At the r²SCAN level, lithium lanthanum tungstate (LiLaW2O8) in P-1, No. 2 shows a nearest neighbours (W–O) of 1.75 Å, a nearest neighbours (Li–O) of 1.94 Å and a nearest neighbours (La–O) of 2.46 Å.